DFT results

B3LYP-D4/C-PCM run on Si–O bond hydrolysis of Si(OH)3-OH in water, etchant at 1 mol/L, no additional explicit waters, associative path (remark: this method missed its lab check) finished: ΔG(lower → upper point) at T = 25 °C using the barrier-determining pair from ωB97M-V = 151.2 kJ/mol
B3LYP-D4/C-PCM run on aqueous oxidation of the SiH(OH)-Si back bond at an edge site of an H-capped Si10 cluster modelling silicon (100), by H2O2 with HCl, 3 more explicit waters, c(etchant) = 1 mol/L, etchant preassembled, oxidation in multiple steps (remark: this method missed its lab check) finished: ΔG(lower → upper point) at T = 25 °C using the barrier-determining pair from ωB97M-V = 104.2 kJ/mol
B3LYP-D4/C-PCM run on silicon nitride wet-etch step in which aqueous H3O⁺ breaks the Si-N bond of the model cluster SiF3-N(SiH3)2 by acid hydrolysis, microsolvated by 4 extra waters, 1 mol/L etchant, associative route (remark: this method missed its lab check; probably too high, as the hydronium must stay beside the bond; ωB97M-V's Si-N barriers are far below those from measured etch rates) finished: ΔG(lower → upper point) at T = 25 °C using the barrier-determining pair from ωB97M-V = 51.5 kJ/mol
B3LYP-D4/C-PCM run on water attack that cleaves the Ti–N bond of the oxidized titanium nitride surface model TiF3-NH2 in an aqueous medium, 3 extra explicit H2O, pure water, hydrolysis reaction (remark: this method missed its lab check; the metal has fewer neighbors than in many solids, so may react far more easily than its film; the metal may hold too few waters; ωB97M-V's barriers on metals are below measured ones) finished: ΔG(lower → upper point) at T = 25 °C using the barrier-determining pair from ωB97M-V = 44.2 kJ/mol
B3LYP-D4/C-PCM run on Zr-N bond-breaking reaction in wet etching of an oxidized zirconium nitride surface (modeled as the cluster ZrF3-NHZr(OH)3) by aqueous OH⁻, hydrolysis in 1 M etchant with 3 extra explicit solvent waters (remark: this method missed its lab check; the metal has fewer neighbors than in many solids, so may react far more easily than its film; the metal may hold too few waters; ωB97M-V's barriers on metals are below measured ones; forms with a further bridge, which can be much lower, were left out) finished: ΔG(lower → upper point) at T = 25 °C using the barrier-determining pair from ωB97M-V = 72.8 kJ/mol
B3LYP-D4/C-PCM run on aqueous hydrolysis of the silicon–nitrogen bond by H2O in silicon nitride modeled as the SiF3-N(SiH3)2 cluster, etchant at 1 mol/L, no additional explicit waters, associative path (remark: this method missed its lab check; ωB97M-V's Si-N barriers are far below those from measured etch rates) finished: ΔG(lower → upper point) at T = 25 °C using the barrier-determining pair from ωB97M-V = 119.4 kJ/mol
B3LYP-D4/C-PCM run on the aqueous oxidation of the Si-Si bond of Si(SiH3)(OH)2-SiH3 (a cluster model of silicon) by H2SO5, 3 further explicit waters, etchant at 1 mol/L, its parts already together, one-step oxidation (remark: this method missed its lab check) finished: ΔG(lower → upper point) at T = 25 °C using the barrier-determining pair from ωB97M-V = 91.8 kJ/mol
B3LYP-D4/C-PCM run on aqueous-phase oxidation of the Ge-Ge bond of GeH2(OH)-GeH3 (Ge cluster model) by H2O2 + NH3, concerted oxidation pathway, 3 extra explicit waters, 1 mol L⁻¹ pre-associated etchant (remark: this method missed its lab check; ωB97M-V's barriers for Ge and SiGe are far above those from measured etch rates) finished: ΔG(lower → upper point) at T = 25 °C using the barrier-determining pair from ωB97M-V = 99.9 kJ/mol